Computed values

tetragonal PbCdHgSn2S5 in No. 107 was studied in DFT-PBE, where its calculated band gap equals 0.00 eV. Within DFT-PBE, orthorhombic Ge2N2O(010) in No. 36 (8.8 Å film) is found to have a surface energy of 1.44 J/m2. The (11-20) surface of CoPdNi in P3m1 (3.9 Å film) was studied in RPBE, where its density of states within about 0.2 eV of the Fermi level equals 1.359 states/eV per atom, its spin polarisation near the Fermi level equals -74.79 % and its largest spin moment on one atom equals 2.095 μB. Within DFT-PBE, Se on the N site (SeN) in sinoite (disilicon dinitride oxide) (1 in 12) is found to have a lattice constant a of 9.208 Å, a lattice constant b of 5.537 Å, a lattice constant c of 4.950 Å, a mean distance from the doped site to its 3 nearest neighbours of 2.346 Å and a change in volume per atom of 3.409 %. Within HSE06@PBE, the (010) surface of CsInTe3 in P21/c (13.3 Å film) is found to have an electron affinity of 2.80 eV. Within PET-OMAD-S (machine-learned potential), orthorhombic InGa2N3(100) in No. 36 (9.9 Å film) is found to have a surface energy of 1.70 J/m2. Within PBE+D3(BJ), a neutral Te monovacancy (VTe) in hexagonal ordered Mo0.5W0.5STe in No. 187 (under -0.75% of biaxial strain in the (0001) plane (on the ordered crystal's own axes), 24-atom cell, from the pure elements) is found to have a formation energy of 1.84 eV. Within DFT-PBEsol, a neutral Hf vacancy in ScHf2C3 in P-3m1 (24-atom cell, from the pure elements) is found to have a formation energy of 10.08 eV.